Within r²SCAN, PdCo3 in P63/mmc (FM configuration) is found to have an electronic density of states near the Fermi level (within about 0.2 eV) of 0.543 states/eV per atom, a spin polarization near E_F of -53.44 % and a maximum spin magnetic moment on a single atom of 2.045 μ_B.
Within WC, CoPt3GeSi3 in Pm is found to have an electronic density of states near the Fermi level (within about 0.2 eV) of 0.295 states/eV per atom.
Within N12, MgCeRu2P2 in P-3m1 is found to have an electronic density of states near the Fermi level (within about 0.2 eV) of 1.024 states/eV per atom.
Within optB88-vdW, HfZrI4Cl2 in C2 ((001) plane strained biaxially by -1%) (remark: doubtful) is found to have an electronic density of states near the Fermi level (within about 0.2 eV) of 0.504 states/eV per atom.